compound & case & theory & remark & XPS chemical shift of N 1s vs. N bonded to 3 H in NH$_{3}$(g) [eV] \\
\hline
amorphous Al2O3 with 7.2 OH per nm² & N atom (bonded to H, and to O and 2 Al of the surface) of intact adsorbed NH, coverage 0.90 per nm² & HSE06 ΔSCF on r2SCAN+rVV10 geometries & not checked against measurements; one small patch, and a learned potential made the glass; the surface is metastable, as it has a lower form; at best metastable, as a reacted form is lower; a bond of the surface opens & -0.72 \\